Calculated properties

With DFT (PBEsol), we obtain for the (110) surface of Bi3Te2Se2 (space group C2/m) (12.5 Å film) a surface energy of 0.34 J/m2. Calculations on a neutral Mg vacancy in Ca5Mg (space group P4/mmm) (24-atom cell, Ca-rich) with DFT (PBEsol) yield a defect formation energy of 0.65 eV. Calculations on a (100) slab of V7W2Mo2 (space group No. 12) (10.8 Å film) with HSE03 (remark: doubtful: it includes the strain energy of another functional's geometry) yield a surface energy of 3.20 J/m2. With r2SCAN meta-GGA, we obtain for Mn incorporated on the Ti sublattice (Mn_{Ti}) (site 1 of 3) in Ti3NbAl2N2 (space group No. 156) (1 in 12) (remark: doubtful) a net spin moment of the cell of 2.911 μB. With HSE06 hybrid DFT, we obtain for Cu2CrSnS4 (space group No. 111) a largest spin moment on one atom of 3.586 μB. With r2SCAN meta-GGA, we obtain for Zr incorporated on the Ti sublattice (Zr_{Ti}) in TiPdSi (space group No. 189) (1 in 9) a density of states within about 0.4 eV of the Fermi level of 0.563 states/eV per atom. Calculations on S incorporated on the O sublattice (S_{O}) (site 2 of 3) in La2YLuO6 (space group No. 14) (8.33% S) with DD-r²SCANH yield a calculated widest gap near the Fermi level of 6.207 eV and a calculated gap between filled and empty levels of 6.207 eV. With DFT (PBEsol), we obtain for a (11-20) slab of K4ZnSb2 (space group No. 166) (8.9 Å film) a surface energy of 0.28 J/m2.